Computed values

Formula  Symmetry  Functional  Remark  Maximum zone-center phonon frequency (no LO-TO splitting) [cm⁻¹]
CsRbSn2O3  R-3m, no. 166  DFT-PBEsol  without LO-TO splitting  673